1. bare Ru(0001) versus methylated amorphous SiO2 (a model of SiOCH), with 2.8 Si-CH3 and 1.4 OH per nm², initial uptake of tricarbonyl(trimethylenemethane)ruthenium after the inhibitor (dimethylamino)trimethylsilane (100 Pa; a layer with a one-molecule gap in each cell wherever it stays, which leaves SiOCH with none), precursor at 10 Pa: transition-state theory on rev-vdW-DF2//r2SCAN+rVV10 (no better than guessing on published processes) (remark: this method missed its lab check on sticking probabilities; first steps on ideal surfaces, not a film's selectivity; one patch of a glass that a learned potential made; the limits are for a further step that takes 1 s or no time; the slab may have a lower form; this approach missed its lab check on selectivity; uptake on Ru(0001) may be too high; uptake on SiOCH may be too low) lower limit of log10 r_uptake(Ru(0001)) − log10 r_uptake(SiOCH) at 250 °C 9.9, lower limit of log10 r_uptake(Ru(0001)) − log10 r_uptake(SiOCH) at 350 °C 9.0, maximum log10 ratio of uptake rates, Ru(0001) over SiOCH, at 250 °C (upper bound) 12.3, maximum log10 ratio of uptake rates, Ru(0001) over SiOCH, at 350 °C (upper bound) 13.1